{"compound": "CrSiO3", "space_group": "Pmma", "system": "spins 120° spiral", "method": "rev-vdW-DF2", "mean distance to the nearest neighbour [Å]": 1.712}